Computed values

SnTm4Se3 (space group I4/mmm, No. 139) by HSE06 hybrid DFT (remark: 4f levels left out) => computed band gap 0.0 eV